Computed values

Ni$_{4}$Mn$_{3}$Fe intermetallic in I4/mmm, No. 139 was studied in mBEEF (remark: doubtful: it includes the strain energy of another functional's geometry), where its ΔE$_{mix}$ vs. P4/mmm NiFe and P4/mmm NiMn equals 56.30 meV per atom.